Crystal  Space group  Case  Theory  Remark  Result
F3ISn2  Cmcm, no. 63  mobile holes (h⁺)  r²SCAN + SOC  -  Seebeck coefficient α for a doping density of 1e+18/cm³ at 300 K 466 uV/K; Seebeck coefficient α for a doping density of 1e+19/cm³ at 300 K 272 uV/K; Seebeck coefficient α for a doping density of 1e+20/cm³ at 300 K 112 uV/K; Seebeck coefficient α for a doping density of 1e+21/cm³ at 300 K 81 uV/K
B10Ba2H2Na2O19  C2, no. 5  mobile holes (h⁺)  HSE06 + SOC  The holes are so heavy that they may hop rather than move in bands, which the calculation assumes  Seebeck coefficient α for a doping density of 1e+18/cm³ at 300 K 735 uV/K; Seebeck coefficient α for a doping density of 1e+19/cm³ at 300 K 537 uV/K; Seebeck coefficient α for a doping density of 1e+20/cm³ at 300 K 338 uV/K; Seebeck coefficient α for a doping density of 1e+21/cm³ at 300 K 136 uV/K
LiAl2(OH)6Cl  P63/mcm  -  r²SCAN+rVV10  -  one-dimensional rms displacement of Li atoms at 298 K 0.128 Å; one-dimensional rms displacement of Al atoms at 298 K 0.087 Å; one-dimensional rms displacement of O atoms at 298 K 0.097 Å; one-dimensional rms displacement of H atoms at 298 K 0.167 Å; one-dimensional rms displacement of Cl atoms at 298 K 0.156 Å
BaO8P2Zr  P-3m1, no. 164  -  DFT (r2SCAN)  has imaginary modes  electronic part of the relative permittivity (ε_el) 2.92; optical index n 1.71; optical anisotropy Δn 0.004; reflectance R (hν < E_g) 0.069; electronic polarizability α_e 17.0 Å³ per formula unit; maximum polar-mode LO frequency ω_LO 1209 1/cm
AgCO2  P2_1/c, no. 14  mobile holes (h⁺)  HSE06 + SOC  -  Seebeck coefficient α for a doping density of 1e+18/cm³ at 300 K 777 uV/K; Seebeck coefficient α for a doping density of 1e+19/cm³ at 300 K 579 uV/K; Seebeck coefficient α for a doping density of 1e+20/cm³ at 300 K 382 uV/K; Seebeck coefficient α for a doping density of 1e+21/cm³ at 300 K 190 uV/K
Ba3LaInO6  R-3c  at 600 K  DFT (r2SCAN)  -  a-axis κ_ph within one 100 nm crystallite 1.3 W/m-K; κ_L along b in a single 100 nm grain 1.3 W/m-K; grain-interior phonon thermal conductivity parallel to c at 100 nm grain size 2.3 W/m-K
NiO4Ta  I4_1md, no. 109  -  r²SCAN+U and HSE06  signs depend on the cell's orientation  piezoelectric strain tensor component d15 3.1 pC/N; piezoelectric strain tensor component d31 0.4 pC/N; piezoelectric strain tensor component d33 4.0 pC/N
Ca2P3Zn2  C2/m, no. 12  at a temperature of 300 K  DFT (r2SCAN)  -  phonon thermal conductivity 3.1 W/m-K; phonon thermal conductivity of the isotopically pure crystal 3.2 W/m-K; κ_ph with boundary scattering for 100 nm grains 2.2 W/m-K; thermal diffusivity due to phonons 1.6 mm²/s; C_V/V 1.92 MJ/(m³ K); heat-capacity-weighted anharmonic phonon linewidth as a percentage of frequency 2.1